First-principles data

## MgLaSn2 [P4/mmm]
HSE06 hybrid DFT results
bulk modulus: 56 GPa

## hexagonal As1 Mg1 Ru1 [P-62m]
MACE-MPA-0 (machine-learned potential) results
bulk modulus: 133 GPa

## tetragonal Ag1 Ga1 Y4 [P4/mmm]
DFT (PBEsol) results
bulk modulus: 56 GPa

## trigonal Cl6 Li1 Rb1 Sn1 [P312]
DFT (PBEsol) results
bulk modulus: 14 GPa

## orthorhombic Ag1 Au1 Li2 S4 Zr1 [I222]
DFT (PBEsol) results
bulk modulus: 35 GPa

## tetragonal Ca1 Cu1 N1 P1 [P4/nmm]
DFT (PBEsol) results
bulk modulus: 111 GPa

## RhRuAl2 [Fm-3m]
DFT-LDA results
bulk modulus: 231 GPa

## trigonal C2 Nb3 V1 Zn2 [P3m1]
DFT (PBEsol) results
bulk modulus: 172 GPa